Calculations on a freestanding sheet of trigonal BrGeI in No. 156 (1 ML) with HSE06@PBE (remark: doubtful) yield an electron affinity χ of 3.33 eV.

With rev-vdW-DF2, we obtain for a freestanding sheet of orthorhombic MoTe4W in No. 51 (2-layer) an electron affinity χ of 3.98 eV.

Calculations on a (11-20) film of ScInN2 (about 7 Å thick) with RPBE yield an electron affinity χ of 3.10 eV.

Calculations on a freestanding sheet of S2SnZn with HSE06@PBE (remark: doubtful) yield an electron affinity χ of 4.14 eV.

With LDA, we obtain for a (11-20) slab of rhombohedral GeSeSnTe in No. 160 (d_slab = 6.3 Å) an electron affinity χ of 4.36 eV.

Calculations on a (10-10) slab of trigonal Cd3MgO6Zn2 in No. 157 (d_slab = 10.1 Å) with HSE06@PBE yield an electron affinity χ of 4.73 eV.

Calculations on a freestanding sheet of monoclinic Sb4Se3Te3 in No. 6 (2-layer) with PBEsol+D3 (remark: doubtful) yield an electron affinity χ of 4.69 eV.

Calculations on a freestanding sheet of Al3Ga2InTe6 with r2SCAN (remark: doubtful) yield an electron affinity χ of 3.22 eV.

With PBE, we obtain for the (010) surface of InAlO3 in Cc (6.1 Å film) an electron affinity χ of 4.37 eV.

Calculations on a (11-20) slab of rhombohedral Al2AsSb in No. 160 (d_slab = 10.4 Å) with LDA yield an electron affinity χ of 4.71 eV.

With HSE06@PBE, we obtain for a (11-20) slab of trigonal Cd3Se4Zn in No. 156 (d_slab = 8.4 Å) an electron affinity χ of 3.92 eV.

With PBE+D4, we obtain for the (11-20) surface of BAlN2 in P3m1 (5.7 Å film) an electron affinity χ of 2.74 eV.